Simulation summary

Q: What does optB88-vdW give for trigonal Pt2S3Se3Ti [P3m1] (ε_biax = -4.5% in the (0001) plane, all other strains zero)?
A: The density of states N(E) averaged over approximately E_F ± 0.2 eV is 0.146 states/eV per atom, the energy relative to the unstrained structure is 52.72 meV atom⁻¹ and the avg. in-plane stress (+ = tension) is -9.489 GPa.

Q: What does HSE06 give for orthorhombic Ir3V2 [Immm] (under 12 GPa pressure)?
A: The density of states N(E) averaged over approximately E_F ± 0.2 eV is 0.578 states/eV per atom.

Q: What does PBEsol give for orthorhombic Al2CuMo [Pmmm] (using the MoPt2Cu cell parameters)?
A: The density of states N(E) averaged over approximately E_F ± 0.2 eV is 0.629 states/eV per atom, the average Fermi velocity is 4.428 10⁵ m/s, the Drude ħω_p (rms average over x, y and z) is 5.688 eV and the (ρλ)_avg over directions is 8.529 10⁻¹⁶ Ω m².

Task: estimate the HSE06 result for tetragonal P2Pt3 [P-4m2].
Answer: density of states N(E) averaged over approximately E_F ± 0.2 eV 0.448 states/eV per atom

Q: What does HLE17 give for hexagonal Al3Ge2PdSr3 [P-62m] (remark: doubtful)?
A: The density of states N(E) averaged over approximately E_F ± 0.2 eV is 0.445 states/eV per atom.

Task: estimate the WC result for tetragonal Ag4LaSi2 [I4/mmm].
Answer: density of states N(E) averaged over approximately E_F ± 0.2 eV 0.344 states/eV per atom

Q: What does LDA give for orthorhombic AlInZnZr [Pmmm]?
A: The density of states N(E) averaged over approximately E_F ± 0.2 eV is 0.249 states/eV per atom and the average Fermi velocity is 8.265 10⁵ m/s.

Task: estimate the r2SCAN+SOC result for orthorhombic Mo2Si3Ti [Amm2].
Answer: density of states N(E) averaged over approximately E_F ± 0.2 eV 0.138 states/eV per atom

Q: What does WC give for WZnAl2 [I4/mmm]?
A: The density of states N(E) averaged over approximately E_F ± 0.2 eV is 0.084 states/eV per atom.

Task: estimate the MS-PBEl result for orthorhombic CdCuSb2 [Amm2].
Answer: density of states N(E) averaged over approximately E_F ± 0.2 eV 0.330 states/eV per atom and average Fermi velocity 10.13 10⁵ m/s

Q: What does optB88-vdW give for orthorhombic Ga2LaPdSi [Imm2]?
A: The density of states N(E) averaged over approximately E_F ± 0.2 eV is 0.265 states/eV per atom.

Q: What does LDA give for hexagonal Ag3Si [P6_3/mmc]?
A: The density of states N(E) averaged over approximately E_F ± 0.2 eV is 0.280 states/eV per atom.

Q: What does PBEsol+SOC give for tetragonal AsFe5Si [P4/mmm] (ε_biax = -3% in the (001) plane, all other strains zero)?
A: The density of states N(E) averaged over approximately E_F ± 0.2 eV is 1.203 states/eV per atom, the maximum atom-resolved spin moment is 2.110 μB and the maximum absolute local orbital moment is 0.048 μB.

Q: What does vdW-DF2 give for hexagonal AsPtSr [P-6m2]?
A: The density of states N(E) averaged over approximately E_F ± 0.2 eV is 0.592 states/eV per atom, the average Fermi velocity is 4.766 10⁵ m/s, the Drude ħω_p (rms average over x, y and z) is 4.171 eV, the intraband plasma energy for polarisation parallel to the basal plane is 4.840 eV, the c-axis unscreened plasma energy is 2.314 eV and the (ρλ)_avg over directions is 16.44 10⁻¹⁶ Ω m².

Q: What does LDA give for L12 Ir3Ti (ε_biax = +2% in the (001) plane, all other strains zero)?
A: The density of states N(E) averaged over approximately E_F ± 0.2 eV is 0.691 states/eV per atom, the average Fermi velocity is 4.838 10⁵ m/s, the energy relative to the unstrained structure is 24.88 meV atom⁻¹ and the avg. in-plane stress (+ = tension) is 13.71 GPa.

Q: What does BEEF-vdW give for monoclinic GeSi4Sn3 [P2]?
A: The density of states N(E) averaged over approximately E_F ± 0.2 eV is 0.032 states/eV per atom.